Simulation summary

Formula; Space group; Theory; Result
Ga₂BaTe₄; Cccm, #66; r2SCAN+rVV10; "density 5.35 g/cm^3; energy of cohesion 3.55 eV atom⁻¹"
Co9Pd; Amm2; r²SCAN; "density 9.48 g/cm^3; energy of cohesion 4.62 eV atom⁻¹; total density of states (TDOS) at EF 0.774 per eV per atom"